Computed values

Task: estimate the PBEsol result for NiCuAl (I4mm) (+1% biaxial strain in the (100) plane) (remark: doubtful).
Answer: lattice strain Δd/d$_{0}$ of the (100) planes -1.827 %